Calculated properties

Calculations on the reaction of adsorbed Ru(C2H5) with adsorbed H to give adsorbed Ru and adsorbed C2H6 on the (10-11) surface of ruthenium with RPBE//rev-vdW-DF2 (remark: this method puts whole depositions too far uphill) yield a surface reaction energy ΔE, each adsorbate in its own cell of 0.60 eV.
With binary-encounter-Bethe (BEB) theory on Hartree-Fock orbitals with an ωB97M-V threshold, we obtain for gaseous IrOBr4 (name: tetrabromooxoiridium) (remark: not checked against measurements; its ionization threshold is unsure; Hartree-Fock's electronic state may differ from DFT's) a peak value of the total electron ionisation cross-section Q_ion of 20.4 Å² and a peak position of the electron-impact ionization cross section of 68 eV.
Calculations on the band of the umbrella of CH3 bonded to O (mixed with the antisymmetric deformation of CH3 bonded to O; 8 modes per cell) on α-cristobalite SiO2(101) with a surface OCH3 density of 4.9 nm⁻² (1.6 nm² supercell) with GGA-PBEsol (remark: not checked against measurements) yield an infrared band strength per cell for out-of-plane polarisation of 0.8 km/mol.
Calculations on heavily F-doped ZnO (P6₃mc) at a doping level of 8.8×10²⁰ cm⁻³ (2.08% of O replaced) (neutral dopants on a regular lattice, r2SCAN cell of the dopant-free crystal, SOC off) with LAK on r²SCAN geometries (remark: the same calculation in HSE06 missed its lab check) yield a free-carrier optical mass for light polarised along c (rigid-band host, equal electron concentration) of 0.427 m_e and an optical effective mass perpendicular to the c axis (undoped host, rigid bands, same electron concentration) of 0.443 m_e.
With HSE, we obtain for oxygen vacancy (V_O) close to the interface between amorphous HfO2 and amorphous Al2O3 (z = 5.2 Å into a-HfO2 (z = 0 at interface 2), bonding neighbors: 4 Hf) (remark: one site in one model) a total spin magnetization in charge state 0 of 0.00 μ_B and a d_min(Hf–Hf) across the vacancy, q = 0 of 3.24 Å.
With HSE06 (relaxed in HSE06), we obtain for the N_O defect in a-In-Ga-Zn-O with a cation ratio of In:Ga:Zn = 4:2:3 (Fermi level at E_c, reference states 1/2 N2 and 1/2 O2, first shell of the O site before defect formation: Ga 1.88 Å, Zn 2.05 Å, Zn 2.06 Å, In 2.41 Å) (remark: a learned potential made the glass; not checked against measurements, and a related check on crystals missed; one site in one model) a formation energy at charge +1 of 5.54 eV, a formation energy at charge 0 of 4.70 eV and a formation energy at charge -1 of 3.25 eV.
With optB88-vdW//rev-vdW-DF2, we obtain for OH adsorbed on the (111) face of iridium after preadsorption of 1.9 C5H4CH3 groups per nm² (1.61 nm² surface supercell) (remark: the same calculation in rev-vdW-DF2 missed its lab check on clean surfaces) a formation energy referenced to gas-phase H2O and H2 of 0.06 eV.
With r²SCAN, we obtain for Se diffusion along the Σ9 (221)[1-10] symmetric tilt grain boundary in fcc Ag (remark: this method missed its lab check) a solute segregation energy from the preferred site in bulk silver (negative for binding) of -0.33 eV.